First-principles data

Calculations on gaseous Ru(PH3) (name: (phosphine)ruthenium) with PBE0-D3(BJ)//ωB97X-D3(BJ) (remark: not checked against measurements; a ground state's spin is unsure; an electronic state is unsure) yield an E(neutral) − E(anion) at the anion's equilibrium geometry of 0.53 eV.

With r2SCAN-D4//ωB97X-D3(BJ), we obtain for gaseous ZrBr (name: zirconium monobromide) (remark: not checked against measurements) an E(neutral) − E(anion) at the anion's equilibrium geometry of 0.98 eV.

Calculations on gaseous Hf(MeCp)(NMe2) (name: (dimethylamido)(methylcyclopentadienyl)hafnium) with B2GP-PLYP-D3(BJ)//ωB97X-D3(BJ) (remark: not checked against measurements; spin-contaminated) yield an E(neutral) − E(anion) at the anion's equilibrium geometry of 0.35 eV.

With ωB97M-V//ωB97X-D3(BJ), we obtain for gaseous SO2I2 (name: diiododioxosulfur) (remark: not checked against measurements; spin-contaminated) an E(neutral) − E(anion) at the anion's equilibrium geometry of 4.11 eV.

Calculations on gaseous RuOBr (name: bromooxoruthenium) with B2GP-PLYP-D3(BJ)//ωB97X-D3(BJ) (remark: not checked against measurements) yield an E(neutral) − E(anion) at the anion's equilibrium geometry of 3.02 eV.

With r2SCAN-D4//ωB97X-D3(BJ), we obtain for gaseous WF2(NH2) (name: amidodifluorotungsten) (remark: not checked against measurements) an E(neutral) − E(anion) at the anion's equilibrium geometry of 0.81 eV.

Calculations on gaseous CF3CHO (name: trifluoroacetaldehyde) with PBE0-D3(BJ)//ωB97X-D3(BJ) (remark: not checked against measurements) yield an E(neutral) − E(anion) at the anion's equilibrium geometry of 1.25 eV.

Calculations on gaseous CNMe (name: methyl isocyanide) with PBE0-D3(BJ)//ωB97X-D3(BJ) (remark: not checked against measurements; the ion is at best metastable) yield a VDE (fragmented anion, loosely held together) of 4.08 eV.

With ωB97M-V//ωB97X-D3(BJ), we obtain for gaseous ReF (name: rhenium monofluoride) (remark: not checked against measurements) an E(neutral) − E(anion) at the anion's equilibrium geometry of 1.87 eV.

With ωB97M-V//ωB97X-D3(BJ), we obtain for gaseous La(CF3)2 (name: bis(trifluoromethyl)lanthanum) (remark: not checked against measurements) a vertical detachment energy (VDE) of the structurally rearranged anion of 1.36 eV.

With B2GP-PLYP-D3(BJ)//ωB97X-D3(BJ), we obtain for gaseous IrOBr4 (name: tetrabromooxoiridium) (remark: not checked against measurements; spin-contaminated) an E(neutral) − E(anion) at the anion's equilibrium geometry of 4.95 eV.

Calculations on gaseous Sc(SH) (name: (sulfanyl)scandium) with r2SCAN-D4//ωB97X-D3(BJ) (remark: not checked against measurements) yield an E(neutral) − E(anion) at the anion's equilibrium geometry of 0.99 eV.

Calculations on gaseous ZrH2Cl (name: chlorodihydridozirconium) with r2SCAN-D4//ωB97X-D3(BJ) (remark: not checked against measurements; a ground state's spin is unsure) yield an E(neutral) − E(anion) at the anion's equilibrium geometry of 1.32 eV.

Calculations on gaseous CoF (name: cobalt monofluoride) with ωB97M-V//ωB97X-D3(BJ) (remark: not checked against measurements; spin-contaminated) yield an E(neutral) − E(anion) at the anion's equilibrium geometry of 1.50 eV.

Calculations on gaseous OsCl3 (name: osmium trichloride) with ωB97M-V//ωB97X-D3(BJ) (remark: not checked against measurements; includes a large, rough spin-orbit shift) yield an E(neutral) − E(anion) at the anion's equilibrium geometry of 3.20 eV.

With ωB97M-V//ωB97X-D3(BJ), we obtain for gaseous Ti(NH2)(NMe2) (name: amido(dimethylamido)titanium) (remark: not checked against measurements) an E(neutral) − E(anion) at the anion's equilibrium geometry of 0.40 eV.

With ωB97M-V//ωB97X-D3(BJ), we obtain for gaseous Rh(CO)(NO) (name: carbonyl(nitrosyl)rhodium) (remark: not checked against measurements; spin-contaminated) an E(neutral) − E(anion) at the anion's equilibrium geometry of 1.66 eV.

Calculations on gaseous P(NH2) (name: amidophosphorus) with CCSD(T)//ωB97X-D3(BJ) (remark: not checked against measurements) yield an E(neutral) − E(anion) at the anion's equilibrium geometry of 0.61 eV.

With CCSD(T)//ωB97X-D3(BJ), we obtain for gaseous ReCl (name: rhenium monochloride) (remark: not checked against measurements) an E(neutral) − E(anion) at the anion's equilibrium geometry of 1.90 eV.

With PBE0-D3(BJ)//ωB97X-D3(BJ), we obtain for gaseous Co(acac) (name: (acetylacetonato)cobalt) (remark: not checked against measurements; an electronic state is unsure; not a one-electron transition, so may not be a spectrum's first strong band) an E(neutral) − E(anion) at the anion's equilibrium geometry of 0.72 eV.

Calculations on gaseous HfCl(NH2)3 (name: triamidochlorohafnium) with r2SCAN-D4//ωB97X-D3(BJ) (remark: not checked against measurements; the ion is at best metastable) yield an E(neutral) − E(anion) at the anion's equilibrium geometry of 1.06 eV.

Calculations on gaseous VCl3(NMe2) (name: trichloro(dimethylamido)vanadium) with B2GP-PLYP-D3(BJ)//ωB97X-D3(BJ) (remark: not checked against measurements) yield an E(neutral) − E(anion) at the anion's equilibrium geometry of 3.84 eV.

Calculations on gaseous AsI2 (name: arsenic diiodide) with B2GP-PLYP-D3(BJ)//ωB97X-D3(BJ) (remark: not checked against measurements; a ground state's spin is unsure; probably a little low, as the bonds to iodine come out too short) yield an E(neutral) − E(anion) at the anion's equilibrium geometry of 2.01 eV.

Calculations on gaseous ZrS (name: zirconium monosulfide) with B2GP-PLYP-D3(BJ)//ωB97X-D3(BJ) (remark: not checked against measurements; spin-contaminated) yield an E(neutral) − E(anion) at the anion's equilibrium geometry of 1.35 eV.

Calculations on gaseous HfF2(NMe2)2 (name: bis(dimethylamido)difluorohafnium) with B2GP-PLYP-D3(BJ)//ωB97X-D3(BJ) (remark: not checked against measurements; the ion is at best metastable) yield an E(neutral) − E(anion) at the anion's equilibrium geometry of 1.15 eV.

With ωB97M-V//ωB97X-D3(BJ), we obtain for gaseous Ti(NCO)4 (name: tetrakis(isocyanato)titanium) (remark: not checked against measurements; far from the other functionals) an E(neutral) − E(anion) at the anion's equilibrium geometry of 3.88 eV.

With ωB97M-V//ωB97X-D3(BJ), we obtain for gaseous Se(OH)(OiPr) (name: hydroxo(isopropoxo)selenium) (remark: not checked against measurements; spin-contaminated) an E(neutral) − E(anion) at the anion's equilibrium geometry of 2.81 eV.

Calculations on gaseous Co(CO)(NO)(PH3) (name: carbonyl(nitrosyl)(phosphine)cobalt) with r2SCAN-D4//ωB97X-D3(BJ) (remark: not checked against measurements; an electronic state is unsure) yield an E(neutral) − E(anion) at the anion's equilibrium geometry of 1.67 eV.

Calculations on gaseous SiF3(NEt2) (name: (diethylamino)trifluorosilane) with PBE0-D3(BJ)//ωB97X-D3(BJ) (remark: not checked against measurements; the ion is at best metastable) yield an E(neutral) − E(anion) at the anion's equilibrium geometry of 1.75 eV.

Calculations on gaseous C2N2 (name: cyanogen) with r2SCAN-D4//ωB97X-D3(BJ) (remark: not checked against measurements) yield an E(neutral) − E(anion) at the anion's equilibrium geometry of 0.94 eV.

With PBE0-D3(BJ)//ωB97X-D3(BJ), we obtain for gaseous MoCl3(PMe3) (name: trichloro(trimethylphosphine)molybdenum) (remark: not checked against measurements) an E(neutral) − E(anion) at the anion's equilibrium geometry of 2.90 eV.

With B2GP-PLYP-D3(BJ)//ωB97X-D3(BJ), we obtain for gaseous BrNO (name: nitrosyl bromide) (remark: not checked against measurements; not a one-electron transition, so may not be a spectrum's first strong band) a VDE (fragmented anion, loosely held together) of 3.25 eV.